Simulation summary

When the ligand transfer F* + Si(CH3)3(NMe2) → NMe2* + SiF(CH3)3, which hands NMe2 to a top In atom (originally bonded to 3 O and 3 F) on F-terminated bixbyite In$_{2}$O$_{3}$(111) (3.4 F nm⁻²) (1.78 nm² cell) is calculated with rev-vdW-DF2//r2SCAN+rVV10 (remark: not checked against measurements; the reagent may bind far more strongly at the surface's O), the adsorption energy before reaction (negative if bound) is -0.82 eV.

We ran RPBE//r2SCAN+rVV10 on the reaction N-Zr(C5H5)(NH2)(NMe2)* + NH3 → N-Zr(C5H5)(NH2)2* + HNMe2 (co-reactant's ligand exchange; following N-H* + ZrCp(NMe2)3 → N-Zr(C5H5)(NMe2)2* + HNMe2 and then N-Zr(C5H5)(NMe2)2* + NH3 → N-Zr(C5H5)(NH2)(NMe2)* + HNMe2; the grafted Zr is bonded to one NH of the surface) on β-Si$_{3}$N$_{4}$(0001) terminated with 6.0 NH$_{2}$ and 6.0 NH groups per nm² (1.50 nm² cell) (remark: not checked against measurements) and found that its reactant adsorption energy (negative if bound) is 0.01 eV, its final-state energy with the by-product desorbed, referenced to the isolated reactants is 0.05 eV, its E(separated products) − E(separated reactants) at the best site found is -0.15 eV, its ΔE$_{rxn}$ from separated reactants to products still adsorbed on the surface is 1.04 eV and its volatile by-product desorption energy is -0.99 eV.